Calculated properties

A Si atom (bonded to 3 O at 1.61 to 1.64 Å and 1 Si at 2.31 Å; 1.5 Å from the defect's centre; 2.1 Å into the amorphous SiO2 from the interface) at an O vacancy (charge 0; 2.5 Å into the amorphous SiO2 from the interface) in a stack of SiO2-on-silicon system with (110) substrate orientation was studied in HSE06 ΔSCF (remark: atoms' shifts narrowly missed their lab check; one small model of the interface; the frozen core made Si's shifts 12% too large in test molecules; includes this model's interface dipole), where its core-level Si 2p binding-energy shift (relative to the mean line inside the Si without the defect) equals 2.55 eV.